DFT results

optB88-vdW//rev-vdW-DF2 gives the reaction CO₂* → CO* + O* on Rh(111) precovered with 9.9 CO per nm² (1.01 nm² surface supercell) (remark: the same calculation in rev-vdW-DF2 missed its lab check on clean surfaces' barriers; the barrier may be too high, as the path starts above the reactants' lowest state) an activation barrier from the adsorbed reactant of 1.41 eV, a reverse activation barrier from the separately adsorbed products of 1.11 eV, an energy of the transition state relative to the gas-phase reactant of 1.06 eV and an energy of the transition state less that on the clean surface, both relative to the gas of 0.76 eV. rev-vdW-DF2 predicts that the surface reaction MoO(C₆H₆)_ads → Mo(C₆H₆)_ads + O_ads on Mo(110) with 10.7 × 10¹⁴ cm⁻² of preadsorbed O (1.12 nm² surface supercell) (remark: this method missed its lab check on clean surfaces' barriers; the layer rearranges into a higher form than its reference, and a lower one may exist; the layer has a lower arrangement that the search missed; the barrier may be far too high, as the path may not begin at the reactant's lowest pose; only an estimate, as no saddle converged) has an activation barrier from the adsorbed reactant of 1.66 eV. RPBE//rev-vdW-DF2 predicts that the reaction SiClF* → SiF* + Cl* on Si-terminated C49-TiSi2(021) (axes a < c < b) has an activation barrier from the adsorbed reactant of 0.83 eV. optB88-vdW//rev-vdW-DF2 predicts that SiHN(C(CH₃)(NCH₃))(CH₃)* → Me-amd* + SiH* on the Ru(0001) surface (Me-amd: N,N'-dimethylacetamidinate) (remark: the same calculation in rev-vdW-DF2 missed its lab check) has an activation barrier from the adsorbed reactant of 0.26 eV. r²SCAN+rVV10//rev-vdW-DF2 predicts that the reaction HCHO* → CH2* + O* on Cu(111) (remark: the same calculation in rev-vdW-DF2 missed its lab check) has an activation barrier from the adsorbed reactant of 1.19 eV and an energy of the transition state relative to the gas-phase reactant of 0.59 eV. rev-vdW-DF2 gives SiH₂N(C(CH₃)(NCH₃))(CH₃)* → Me-amd* + SiH₂* on the Ir(111) surface (Me-amd: N,N'-dimethylacetamidinate) (remark: this method missed its lab check) an activation barrier from the adsorbed reactant of 0.95 eV. RPBE//rev-vdW-DF2 gives SiH₂I* → SiH₂* + I* on the Si-terminated CoSi₂(111) surface an activation barrier from the adsorbed reactant of 0.11 eV. rev-vdW-DF2 gives the reaction cyclo[C(CH2CH3)(SiH2)CHCHCHCH]* → cyclo[C(CH2CH3)(SiH)CHCHCHCH]* + H* on Ni/Si-terminated NiSi(010) (axes b < a < c) (remark: this method missed its lab check) an activation barrier from the adsorbed reactant of 0.31 eV. RPBE//rev-vdW-DF2 gives the TaN(101̄1) surface reaction Ta(NH₂)I* → Ta(NH)I* + H* (ε phase, N-terminated slab) an activation barrier from the adsorbed reactant of 0.98 eV. RPBE//rev-vdW-DF2 predicts that the reaction Cu(dmap)2* → Cu(CH3N(CH3)CH2C(CH3)O)(dmap)* + H* on Al-terminated θ-CuAl2(001) precovered with 5.5 CH3 per nm² (1.83 nm² cell, dmap: 1-dimethylamino-2-propoxide) (remark: the surface itself rearranges; the layer rearranges into a higher form than its reference, and a lower one may exist) has an activation barrier from the adsorbed reactant of 2.02 eV and an energy of the transition state relative to the gas-phase reactant of 1.49 eV. r²SCAN+rVV10//rev-vdW-DF2 gives PF* → F* + P* on Al/Co-terminated CoAl(110) (remark: the same calculation in rev-vdW-DF2 missed its lab check; the saddle is mainly another motion than the bond's breaking; the slab's lower magnetic state isn't used) an activation barrier from the adsorbed reactant of 0.34 eV. optB88-vdW//rev-vdW-DF2 gives the conversion of adsorbed Mo(NH)F to adsorbed Mo(HF)N on Mo/N-terminated β-Mo₂N(001) (remark: the same calculation in rev-vdW-DF2 missed its lab check; the barrier may be far too high, as the path may not begin at the reactant's lowest pose) an activation barrier from the adsorbed reactant of 2.47 eV.